First-principles data

r²SCAN and r²SCAN+rVV10 run on Mg3Si4O10(OH)2 (P-1) finished: total (electronic + ionic) dielectric constant = 5.3; vs measured: static permittivity 9.41 (talc, natural mineral)
r²SCAN and HSE06 run on post-perovskite CaO3Ru finished: total (electronic + ionic) dielectric constant = 17.4
DFT (r2SCAN) run on CaGa2As2 (P63/mmc) finished: total (electronic + ionic) dielectric constant = 17.9
r²SCAN+U and HSE06 run on MnO3W (R-3, #148) finished: total (electronic + ionic) dielectric constant = 22.0
r²SCAN+U and HSE06 run on B2BaO6V (R-3, #148) finished: total (electronic + ionic) dielectric constant = 15.4
DFT (r2SCAN) run on InO5SrTa (C2/c, #15) finished: total (electronic + ionic) dielectric constant = 65.2
r²SCAN and HSE06 run on Ag2O7P2 (C2/m, #12) finished: total (electronic + ionic) dielectric constant = 9.9
r²SCAN+U+rVV10 and HSE06 run on Cl8Ga2Ni (C2/c, #15) finished: total (electronic + ionic) dielectric constant = 4.4
DFT (r2SCAN) run on AgO8S2Sc (C2/m, #12) finished: total (electronic + ionic) dielectric constant = 9.8
r²SCAN and r²SCAN+rVV10 run on Ba2InGaS5 (Cmc21) finished: total (electronic + ionic) dielectric constant = 13.9
DFT (r2SCAN) run on CuLuO3 (Pnma, #62) finished: total (electronic + ionic) dielectric constant = 17.7
DFT (r2SCAN) run on BaLaMnN4 (P21/m) finished: total (electronic + ionic) dielectric constant = 20.3